magnesium zinc oxide MgZn<sub>2</sub>O<sub>3</sub> (#119), -1.2% equibiaxial strain in (001) by vdW-DF-C09 => strain energy 1.339 meV/atom, direction-averaged in-plane stress σ<sub>ip</sub> (positive for tension) -1.253 GPa
GaB3As2Sb2 (P3m1), +0.8% uniaxial strain along [0001] by SevenNet-l3i5 (machine-learned potential) => strain energy 0.604 meV/atom, uniaxial stress (tension positive) 1.349 GPa
platinum palladium silicide Pt<sub>3</sub>PdSi<sub>4</sub> (#6), +2.4% equibiaxial strain in (100) by SevenNet-0 (machine-learned potential) => strain energy 8.861 meV/atom, direction-averaged in-plane stress σ<sub>ip</sub> (positive for tension) 3.821 GPa
titanium chloride TiCl<sub>4</sub> (#13), -2.4% equibiaxial strain in (001) by PBE+D3(BJ) => strain energy 2.855 meV/atom, direction-averaged in-plane stress σ<sub>ip</sub> (positive for tension) -0.495 GPa
hafnium zirconium oxide HfZr<sub>3</sub>O<sub>8</sub> (#115), -3% equibiaxial strain in (001) by PET-OMAD-S (machine-learned potential) => strain energy 35.95 meV/atom, direction-averaged in-plane stress σ<sub>ip</sub> (positive for tension) -18.24 GPa
Eu2OTe (R-3m), +2.4% uniaxial strain along [11-20] by MACE-MPA-0 (machine-learned potential) => strain energy 1.242 meV/atom, uniaxial stress (tension positive) 0.629 GPa
scandium cadmium indium oxide ScCdInO<sub>4</sub> (#160), biaxially strained by +2.4% in the (0001) plane, cell otherwise fixed by DFT (PBEsol) => strain energy 15.34 meV/atom, direction-averaged in-plane stress σ<sub>ip</sub> (positive for tension) 7.420 GPa
intermetallic KMgBi (#129), applied [100]–[001] shear of +1.5% by DFT (PBEsol) => strain energy 0.229 meV/atom, τ 0.148 GPa
intermetallic Fe<sub>3</sub>Co<sub>2</sub>Pd<sub>5</sub> (#12), -0.8% equibiaxial strain in (100) by EAM (force field) => strain energy 1.600 meV/atom, direction-averaged in-plane stress σ<sub>ip</sub> (positive for tension) -2.427 GPa
Bi<sub>2</sub>GeSb<sub>2</sub>Te<sub>7</sub> (#164), -2.4% equibiaxial strain in (0001) by rev-vdW-DF2 => strain energy 8.798 meV/atom, direction-averaged in-plane stress σ<sub>ip</sub> (positive for tension) -1.774 GPa
CuO (P42/mmc), +1.5% biaxial strain in the (001) plane, other dimensions held by PET-OMAD-S (machine-learned potential) => strain energy 3.963 meV/atom, direction-averaged in-plane stress σ<sub>ip</sub> (positive for tension) 3.826 GPa
tetragonal N<sub>3</sub>Nb<sub>4</sub>, -3.6% equibiaxial strain in (001) by PET-OMat-S (machine-learned potential) => strain energy 70.85 meV/atom, direction-averaged in-plane stress σ<sub>ip</sub> (positive for tension) -27.84 GPa